DFT results

At the HSE06@PBE level, a (001) slab of SiO2 (about 7 Å thick, with sulfur in place of the outermost oxygen) shows a calculated E_gap of 4.14 eV.